HSE06+D3 predicts that GeCl3F3Si [C2/m] (at 2 GPa) has a maximum distance from Si to its first-shell neighbors of 2.002 Å and a ΔV/V0 of -16.36 %.

hybrid DFT (HSE06) gives iron disilicide (FeSi2) [Cmce, orthorhombic] (+1.5% biaxial strain in the (100) plane) a maximum distance from Si to its first-shell neighbors of 2.608 Å and a perpendicular strain ε⊥ along the (100) normal of -0.703 %.

hybrid DFT (HSE06) gives zinc silicon phosphide (ZnSiP2) [Pna2_1, orthorhombic] (-1.5% uniaxial strain along [100]) a maximum distance from Si to its first-shell neighbors of 2.262 Å and an average lateral strain of 0.337 %.

DFT (r2SCAN) predicts that orthorhombic TiNiSi [Pnma, orthorhombic] (+1% uniaxial strain along [100]) has a maximum distance from Si to its first-shell neighbors of 2.628 Å and an average lateral strain of -0.256 %.